First-principles data

crystal; space group; system; theory; remark; result
hexagonal Ba2 Cu1 Pt1 Sb2; P-6m2; -; PBEsol; -; formation energy -0.83 eV per atom
monoclinic Au3 Cu3 Pt2; P2/c; SL with (m, n) = (2, 2); PBEsol; -; density of electronic states g(E) within roughly 0.4 eV on either side of the Fermi level 0.393 states/eV per atom
orthorhombic Cd2 Ir1 Sn2; Aea2; SL with (m, n) = (1, 1); PBEsol; -; density of electronic states g(E) within roughly 0.4 eV on either side of the Fermi level 0.519 states/eV per atom
orthorhombic As1 Mg1 P1; I2_12_12_1; SL with (m, n) = (1, 1); PBEsol; doubtful; ε_s 14.3